Crystal, Case, Functional, Remark, Infrared band strength per cell for out-of-plane polarisation [km/mol]
Si(100)-(2×1):H with one H bonded to each Si of every dimer, "band of the antisymmetric deformation of CH3 bonded to C (2 modes per cell) at the reacting site after the step Si-H* + Si(nPr)(OMe)3 → Si-Si(nPr)(OMe)2* + MeOH, lateral cell size 1.2 nm²", rev-vdW-DF2, not checked against measurements; the product may have lower forms, 3.9
β-Si3N4(0001) with 6.0 NH2 and 6.0 NH per nm², "band of the N-H stretch of hydrogen-bonded NH2 bonded to Si (the lower in wavenumber of 2 such; one mode per cell) at the reacting site after the step N-Hf(NH2)(NMe2)2* + NH3 → N-Hf(NH2)2(NMe2)* + HNMe2 (earlier: Hf(NMe2)4 binds at N-H and loses NMe2 as HNMe2, then NH3 replaces the grafted group's NMe2 with NH2, releasing HNMe2), 1.5 nm² cell", r2SCAN+rVV10, not checked against measurements; the product may have lower forms, 55
"InGaZnO4 (amorphous, surface OH: 6.9 nm⁻²)", "band of the scissor of CH2 bonded to C and O (3 modes per cell) at the reacting site after the step O-H* + Si(OEt)4 → O-Si(OEt)3* + EtOH, lateral cell size 1.2 nm²", rev-vdW-DF2, "not checked against measurements; one small patch, and a learned potential made the glass; the product may have lower forms", 3.0
α-cristobalite SiO2(101) surface with 4.9 single silanol groups per nm², "band of the rock of CH3 bonded to Si (the higher in wavenumber of 2 such; 4 modes per cell) at the reacting site after the step O-H* + SiMe3(NC4H8) → O-SiMe2(NC4H8)* + CH4, lateral cell size 1.6 nm²", rev-vdW-DF2, not checked against measurements; the product may have lower forms, 42
"hydroxylated α-Al2O3(0001), with 15.3 bridging OH per nm²", "band of the symmetric C-H stretch of CH3 bonded to C (one mode per cell) at the reacting site after the step O-SiMe3* + ZnEt2 → O-ZnEt* + SiMe3Et (earlier: SiMe3(NMe2) binds at O-H and loses NMe2 as HNMe2), 1.4 nm² cell", r2SCAN+rVV10, not checked against measurements; the product may have lower forms, 0.5
Ir(111) (clean), "band of the rock of CH3 bonded to N (the 3rd highest in wavenumber of 3 such; one mode per cell) at the reacting site before the step NMe2* + H* → HNMe2 (earlier: HNMe2 dissociates at a bond to H), lateral cell size 1.0 nm²", rev-vdW-DF2, not checked against measurements, 0.0
bare W(110), "band of the symmetric W-C stretch of C bonded to O and three W (mixed with the skeletal bend at C bonded to O and three W; one mode per cell) at the reacting site after the step Ru(dmbd)(CO)3 → Ru(dmbd)(CO)2* + CO* (dmbd = 2,3-dimethylbutadiene), 1.1 nm² cell", r2SCAN+rVV10, not checked against measurements; the product may have lower forms, 0.3
hydroxylated m-HfO2(-111) with 2.3 terminal and 2.3 bridging OH groups per nm², "band of the skeletal bend at C bonded to two C and N (mixed with the bend of CH bonded to two C; the highest in wavenumber of 3 such; one mode per cell) at the reacting site after the step OH* + aniline → NHPh* + H2O, lateral cell size 1.3 nm²", PBEsol, not checked against measurements; the product may have lower forms, 14
hydroxylated (-111)-oriented monoclinic ZrO2 surface with 4.5 × 10¹⁴ bridging OH/cm², "band of the bend of OH bonded to Hf and two Zr (the higher in wavenumber of 2 such; one mode per cell) at the reacting site after the step O-H* + O-HfCl3* → (O)2HfCl2* + HCl (earlier: HfCl4 binds at O-H and loses Cl as HCl), lateral cell size 1.3 nm²", rev-vdW-DF2, not checked against measurements; the product may have lower forms, 46
Ru(0001) (clean), "band of the up-and-down vibration of H bonded to three Ru (one mode per cell) at the reacting site after the step NMe2* → MeN=CH2* + H* (earlier: NMe2 is adsorbed alone), lateral cell size 1.0 nm²", PBEsol, not checked against measurements; the product may have lower forms, 0.0
"AlN(10-10), with one NH2 on each top Al and one H on each top N", "band of the symmetric N-H stretch of NH2 bonded to Al and Hf (one mode per cell) at the reacting site before the step N-H* + N-Hf(NH2)3* → (N)2Hf(NH2)2* + NH3 (earlier: HfCl4 binds at N-H and loses Cl as HCl, then NH3 replaces the grafted group's Cl with NH2, releasing HCl (three times)), 0.9 nm² cell", r2SCAN+rVV10, not checked against measurements, 1.8
Mo(110) (clean), "band of the rock of CH3 bonded to Mo and Si (the 2nd highest in wavenumber of 3 such; 2 modes per cell) at the reacting site after the step SiMe3(NMe2) → SiMe3* + NMe2*, lateral cell size 1.1 nm²", rev-vdW-DF2, not checked against measurements; the product may have lower forms, 0.1